TaAu5 (P4/mmm) by DFT (r2SCAN) -> bulk modulus 166 GPa
Li8Hg (I4/mmm) by DFT (r2SCAN) -> bulk modulus 18 GPa
ZrTiAl (P63/mmc) by DFT (r2SCAN) -> bulk modulus 105 GPa
Sc3 Si1 Te2 (No. 164) by DFT (r2SCAN) -> bulk modulus 68 GPa
Cu2 Mg1 Se4 Si1 (No. 121) by DFT (r2SCAN) -> bulk modulus 67 GPa
Al1 In3 Sr3 (No. 44) by r2SCAN+rVV10 -> bulk modulus 31 GPa
Cr1 Na1 Te2 (No. 164) by DFT (r2SCAN) -> bulk modulus 39 GPa
HfNb4Sb4 (I4/m) by DFT (r2SCAN) -> bulk modulus 100 GPa
PdHg8As15 (P1) by r2SCAN+rVV10 -> bulk modulus 26 GPa
ordered AgIn0.5Al0.5TeSe (No. 5) by r2SCAN+rVV10 -> bulk modulus 50 GPa
C4 O3 Zr8 (No. 166) by DFT (r2SCAN) -> bulk modulus 195 GPa
MAX-phase Zr2InN by DFT-PBEsol -> bulk modulus 145 GPa
Mg1 O4 Sn1 Zn1 (No. 74) by r2SCAN+rVV10 -> bulk modulus 159 GPa
Ga4 Hg1 Sb4 Te1 (No. 160) by r2SCAN+rVV10 -> bulk modulus 53 GPa
Sc5ZrN4 (Cm) by DFT-PBEsol -> bulk modulus 149 GPa
Sc5 Te4 (No. 87), no spin by DFT (r2SCAN) -> bulk modulus 46 GPa
Al1 B2 Sc2 (No. 65) by DFT (r2SCAN) -> bulk modulus 128 GPa
Ni2 P3 Ti4 (No. 38) by DFT (r2SCAN) -> bulk modulus 187 GPa
B2 Co5 Hf2 Mn1 (No. 127) by DFT (r2SCAN) -> bulk modulus 215 GPa
Ga1 Sc5 Te4 (No. 63) by r2SCAN+rVV10 -> bulk modulus 67 GPa
S1 Sn1 Te1 (No. 14) by r2SCAN+rVV10 -> bulk modulus 14 GPa
Ca3Ga3N5 (P-1) by r2SCAN+rVV10 -> bulk modulus 113 GPa
N6 Ta3 Y1 (No. 26) by DFT (r2SCAN) -> bulk modulus 277 GPa
Al2 Co1 (No. 227) by DFT (r2SCAN) -> bulk modulus 144 GPa